DFT results

| Formula | Symmetry | Method | Average distance d_avg from Sr to the 8 nearest atoms [Å] |
|---|---|---|---|
| SrMgO4 | #5 | HSE06 | 2.518 |